Calculated properties

According to HSE06@PBE, the (111) facet of antifluorite K₂S (film thickness 4.2 Å) has a computed smallest direct gap of 2.895 eV.

According to GGA-PBE, the (010) facet of monoclinic NbSe₃Ta in P2₁/m (film thickness 5.2 Å) has a computed smallest direct gap of 0.392 eV.

At the LDA level, rhombohedral ClIK₂ in R3̄m shows a computed smallest direct gap of 3.686 eV.

According to HSE06@PBE, zinc-blende CdS in F4̄3m has a computed smallest direct gap of 1.897 eV. Experiment gives it a band gap of 2.42 eV (sphalerite, 298 K).